formula  space group  method  magnetization M [μB per atom]
Ba<sub>2</sub>CuHgO<sub>5</sub>Tl  I4mm, #107  r2SCAN  0.00